Computed values

An Au-on-Zn substitution in ZnZrSc<sub>4</sub> [P4/mmm] (substitution level 1/4) was studied in r²SCAN+SOC, where its average DOS within approximately ±0.4 eV of the Fermi level equals 1.234 states/eV per atom.

Within PBEsol, a Ge-on-vanadium substitution in VCuMgO<sub>4</sub> [Cmcm] (substitution level 1/6) is found to have a total magnetization of the cell of 1 μB and a largest on-site spin moment of 0.190 μB.

Within r²SCAN+D3(BJ)-ATM, Re substituting for Nb in Nb3S4 [P63/m] (1 in 12) is found to have an average DOS within approximately ±0.4 eV of the Fermi level of 0.273 states/eV per atom.

chalcopyrite cadmium silicon phosphide was studied in HSE06, where its length of lattice vector a equals 5.691 angstrom, its c-axis lattice parameter equals 10.48 angstrom, its density equals 3.963 g/cm³, its mean nearest-neighbor separation equals 2.331 angstrom and its average bond length from Si to its 4 closest atoms equals 2.251 angstrom. In the lab, it shows a = 5.678, c = 10.423 Å (tetragonal) and a density of 4 g/cm³ (chalcopyrite).

a (100)-oriented ordered Hg<sub>0.4</sub>Zn<sub>0.6</sub>Te surface [I-4m2] (slab thickness = 4.4 Å) was studied in PBEsol, where its mean nearest-neighbor separation equals 2.614 angstrom, its film thickness measured between the outermost atomic centers equals 2.860 angstrom and its minimum distance between any two atoms equals 2.557 angstrom.

Within PBEsol, Pb<sub>3</sub>Yb [Pm-3m] is found to have an average DOS within approximately ±0.2 eV of the Fermi level of 0.448 states/eV per atom.

a (110)-oriented AgAsO<sub>3</sub> surface [C2/m] (slab thickness = 12.2 Å) was studied in TASK, where its IP equals 6.09 eV.

ordered Mg<sub>0.25</sub>Cd<sub>0.25</sub>Zn<sub>0.5</sub>Te<sub>0.25</sub>Se<sub>0.75</sub> [Pm] was studied in r²SCAN0 (remark: doubtful: it includes the strain energy of another functional's geometry), where its mixing enthalpy with respect to R3m MgCdZn<sub>2</sub>Te<sub>4</sub> and R3m MgCdZn<sub>2</sub>Se<sub>4</sub> equals 38.09 meV/atom.